DFT results

| crystal | space group | method | remark | result |
|---|---|---|---|---|
| monoclinic BiSb₃Se₄Te₂ | Cm | rVV10 | doubtful: the gap is so narrow that the bands may be inverted | hole mass (harmonic mean over directions) 0.154 m_e |
| BaSr2S3 | Immm | PBEsol | - | hole mass (harmonic mean over directions) 0.521 m_e; shear modulus (Hill average) 30.77 GPa; Young's modulus (Hill average) 76.72 GPa; Poisson's ratio (Hill average) 0.247; longitudinal speed of sound in a polycrystal 4.788 km/s |